First-principles data

GaAuGeSe$_{4}$ (I$\bar{4}$, tetragonal) by PBE => mean atomic volume 25.9 Å³ per atom
2H-AlAuO$_{2}$ (P6$_{3}$/mmc, hexagonal), Cd$_\text{Al}$ center, 1 out of 8 by PBE => lattice parameter along the a axis 3.003 Å, ⟨d$_{NN}$⟩ (dopant site, 6-fold coordination) 2.182 Å, relative change in mean atomic volume 3.647 %
Ti$_{3}$SrBa$_{2}$O$_{9}$ (P$\bar{3}$m1, trigonal) by SevenNet-0 (machine-learned potential) => VRH shear modulus G 97.84 GPa, E$_{VRH}$ 244.2 GPa, largest normal-mode wavenumber at the simulation cell's Brillouin-zone center 730.8 1/cm, VRH Poisson's ratio 0.248, speed of sound (longitudinal, polycrystalline) 7.223 km s⁻¹, aggregate shear-wave velocity V$_{S}$ 4.181 km s⁻¹
CuPt-ordered GaInP$_{2}$ (R3m, rhombohedral) by SevenNet-l3i5 (machine-learned potential) => elastic constant C$_{44}$ 32.26 GPa, VRH Poisson's ratio 0.249, speed of sound (longitudinal, polycrystalline) 4.925 km s⁻¹, aggregate shear-wave velocity V$_{S}$ 2.846 km s⁻¹, θ$_{D}$ from elastic constants 328.1 K
GeSi2N4 (P21/m), (010) surface, 6.0 Å film by HSE06@PBE => VBM depth below vacuum 7.03 eV
(010)-oriented HfO$_{2}$ surface (P2$_{1}$2$_{1}$2, orthorhombic), d$_{slab}$ = 5.1 Å by HSE06@PBE => calculated bandgap energy 3.55 eV [measured: bulk HfO2 (phase not stated): band gap = 5.9 eV]
Ag$_{3}$Cu$_{2}$Mg$_{3}$ (C222, orthorhombic) by EAM (force field) (remark: doubtful: it relaxed to a cell whose proportions differ from the given one's by over 8%) => mean atomic volume 17.7 Å³ per atom
(11$\bar{2}$0)-oriented GaInN$_{2}$ surface (P3m1, trigonal), d$_{slab}$ = 8.4 Å by PET-MAD-S 1.6+D3(BJ) (machine-learned potential) => surface energy per unit area 1.62 J/m²